Q: What does PBEsol give for Sb substituting for Cd (site 1 of 3) in Cd3In2GeO8 in P1 (1 in 6) (remark: doubtful)?
A: The energy of substitution is 0.35 eV.

Task: estimate the r2SCAN result for Cl substituting for S (site 2 of 3) in La3CuGeS7 in P63 (1 in 14).
Answer: energy of substitution 0.75 eV

Task: estimate the LDA result for Ge substituting for Zn in chalcopyrite ZnSnAs2 in I-42d (1 in 8) (remark: doubtful: it includes the strain energy of another functional's geometry).
Answer: energy of substitution 1.58 eV

Task: estimate the PBEsol result for Li substituting for Zn (8-fold site) in Pd4Zn2SnGe in P4/mmm (1 in 8).
Answer: energy of substitution -0.63 eV